First-principles data

* palladium(II) selenide (PdSe) (Fm3̄m, cubic): optB86b-vdW (remark: doubtful: it includes the strain energy of another functional's geometry) ΔE relative to P42/m 78.14 meV/atom
* palladium(II) sulfide (PdS) (P6₃/mmc, hexagonal): DFT (LDA) (remark: doubtful: it includes the strain energy of another functional's geometry) ΔE relative to P42/m 171.1 meV/atom